the reaction Ni(Me-amd)2* → Ni(CH3NC(CH3)NCH2)(Me-amd)* + H* on Al/Ni-terminated NiAl(110) precovered with 7.3 CH3 per nm² (1.64 nm² cell, Me-amd: N,N'-dimethylacetamidinate) was studied in RPBE//rev-vdW-DF2 (remark: the barrier may be far too high, as the path may not begin at the reactant's lowest pose; the surface itself rearranges; the layer rearranges into a higher form than its reference, and a lower one may exist; the clean surface was searched harder than the layer; it binds differently on the clean surface), where its energy of the transition state less that on the clean surface, both relative to the gas equals 3.90 eV.